triclinic Ga2Al2NP3 (P1, #1), neutral gallium-on-phosphorus antisite (Ga_P) (site 2 of 3), 32-atom cell, from the pure elements by r2SCAN+D3(BJ) → defect formation energy 3.08 eV
hexagonal Ta4SnC2As (P-6m2, #187), neutral vacancy on the carbon sublattice (V_C), 32-atom cell, from the pure elements by optB88-vdW (remark: doubtful: it includes the strain energy of another functional's geometry) → defect formation energy 1.84 eV